DFT results

When orthorhombic SnPd14Rh (Amm2, #38) is calculated with DFT-r2SCAN, the mean Bader charge (Rh) is -0.05 e, the mean Bader charge (Pd) is -0.06 e and the mean Bader charge (Sn) is 0.93 e. We ran DFT-r2SCAN on orthorhombic Y3BS2 (Fddd, #70) and found that its reflectance (450 nm) is 26 %, its reflectance (550 nm) is 27 %, its reflectance (633 nm) is 34 % and its reflectance (650 nm) is 35 %.